Calculated properties

## wurtzite BeO doped with 4.17% Zn on the cation sites, stress-free, one quasi-random Be46Zn2O48 cell
r2SCAN+rVV10 results
average Born dynamical charge of Be transverse to the c axis: 1.82 e
mean Born effective charge of beryllium parallel to the c axis: 1.87 e
average Born dynamical charge of Zn transverse to the c axis: 1.85 e
mean Born effective charge of zinc parallel to the c axis: 1.97 e
average Born dynamical charge of O transverse to the c axis: -1.82 e
mean Born effective charge of oxygen parallel to the c axis: -1.88 e